Formula; Case; Theory; Remark; E_t − E_v (-1/-2), In0.5Ga0.5As [eV]
As dangling bond (backed by one As, one Ga and one In) with added Cl near the interface of Al2O3 on As-terminated In0.5Ga0.5As(001); 0.9 Å below the upper Al2O3/As-terminated In0.5Ga0.5As(001) interface (interface 1), in the In0.5Ga0.5As; r2SCAN meta-GGA; "one site in one model; a lower structure may be missing; the passivant doesn't stay bonded at the defect; the defect moves or rebonds away from this site; the same calculation in HSE06 missed its lab check"; 0.15